Au3Tm3Sb4 [I-43d] (temperature: 600 K) was studied in r²SCAN, where its median free path (heat carriers) equals 20 nm, its median speed (heat carriers) equals 1.7 km/s and its median lifetime (heat carriers) equals 11 ps. La2MoO6 [I41/acd] (at 600 K) was studied in r²SCAN, where its median free path (heat carriers) equals 3.2 nm, its median speed (heat carriers) equals 2.6 km/s and its median lifetime (heat carriers) equals 1.7 ps. BeMgSi2As4 [I-4] (temperature: 600 K) was studied in r²SCAN, where its median free path (heat carriers) equals 85 nm, its median speed (heat carriers) equals 2.8 km/s and its median lifetime (heat carriers) equals 26 ps. AlF3 [P4/nmm] (at 300 K) was studied in r²SCAN, where its median free path (heat carriers) equals 7.2 nm, its median speed (heat carriers) equals 3.3 km/s and its median lifetime (heat carriers) equals 2.3 ps.